compound & system & theory & remark & stable charge with the Fermi level at the VBM of amorphous HfO2 [e] & stable charge with the Fermi level at the CBM of amorphous HfO2 [e] \\
\hline
hydrogen interstitial close to the amorphous HfO$_{2}$/amorphous SiO$_{2}$ interface & 5.5 Å into the amorphous HfO2 from interface 2, bonded to 1 O at charge +2, bonded to 3 Hf at charge -1 & DFT-r2SCAN & one site in one model; shallow levels aren't counted & 1 & -1 \\
O vacancy near the amorphous HfO$_{2}$/amorphous Al$_{2}$O$_{3}$ interface & 5.1 Å into the amorphous Al2O3 from interface 2, at a site bonded to 3 Al & DFT-r2SCAN & one site in one model; shallow levels aren't counted; a lower structure may be missing & 2 & 0.00 \\